First-principles data

compound & space group & theory & remark & result \\
\hline
SnZnCu2Te3Se & Cm, no. 8 & r²SCAN+SOC & The undoped crystal's own electrons and holes change the coefficient by 10 μV/K or more up to 10²⁰ per cm³ at 300 K, up to 10²⁰ at 600 K and up to 10²⁰ at 900 K, and the second set's often at heavier doping and lower temperature too. Those values, of which some even have their sign reversed, hang on the overlap, and on giving electrons and holes the same relaxation time. r2SCAN can close a real gap. HSE06 gives these bands a gap of 0.27 eV & S (undoped, third-best conducting axis, 300 K) 18 uV/K; S (undoped, third-best conducting axis, 600 K) 16 uV/K; S (undoped, third-best conducting axis, 900 K) 26 uV/K \\
BaSiAs2 & I-42d, no. 122 & r²SCAN+rVV10 and r²SCAN & - & max. thickness-shear k² 3.7 %; highest transverse thin-film piezoelectric coefficient e31,f 0.67 C/m2; energy harvesting figure of merit in the optimum orientation 3.4 GPa \\